Simulation summary

Li4Cr3Ti3V2O16 (space group Cm) by r2SCAN → elastic shear modulus 77 GPa, Young's modulus of elasticity 198 GPa
intermetallic MnAl5 (space group R-3c) by r2SCAN → maximum local magnetic moment 3.08 μ_B, saturation magnetization 0.00 T, absolute spin polarisation at the Fermi level 0.00 %, lowest energy among non-FM spin configurations, referenced to FM -134 meV per magnetic atom
cesium iron fluoride Cs3Fe2F9 (space group P6_3/mmc) by r2SCAN+U → bulk elastic modulus 25 GPa
(CS2)(S12) (space group R-3m) by the study of doping limits (r2SCAN+rVV10, against HSE06's band edges) → n-type doping limit (E_CBM − EF) 0.90 eV, p-type pinning energy relative to the VBM -0.08 eV
Ba3SiO (space group Pnma) by r2SCAN+rVV10 → bulk elastic modulus 43 GPa
NbAu3 (space group Pmmn), (201) surface, slab: large by RPBE → OH adsorption energy (RPBE) -0.87 eV, OOH adsorption energy (RPBE) 2.60 eV, ΔE_OH* − ΔE_OOH* calculated with RPBE -3.471 eV
IrBe4Cd3Sn8P16 (space group I-4) by r2SCAN → average volume per atom 22.1 Å³ per atom
BaAl2Se4 (space group Cccm) by HSE06 → computed direct band gap 4.14 eV, computed band gap including spin-orbit coupling 3.90 eV